Simulation summary

Zn2Sn2Sb3P (space group P1); DFT (r2SCAN); ΔH_mix relative to ZnSnSb2 (I-42d) and ZnSnP2 (I-42d): 22.96 meV atom⁻¹